Simulation summary

compound; case; theory; remark; reaction energy of the ligand's uptake [eV]
amorphous HfO2 with 6.7 F per nm²; reaction Hf(CH3)2* + F* + Al(CH3)3(g) → Hf(CH3)3* + AlF(CH3)2(g) at a top Hf atom (originally bonded to 5 F and 1 O), 1.19 nm² cell; rev-vdW-DF2//r²SCAN+rVV10; "not checked against measurements; a state may be metastable; one patch of a glass that a learned potential made; the surface is metastable, as it has a lower form"; 0.55
bare amorphous Al2O3; reaction Al(HCOO)2* + HCOOH(g) → Al(HCOO)3* + H* (on O) at a top Al atom (originally bonded to 3 O), 1.11 nm² cell; ωB97M-V//r²SCAN+rVV10; "not checked against measurements; one patch of a glass that a learned potential made"; -1.56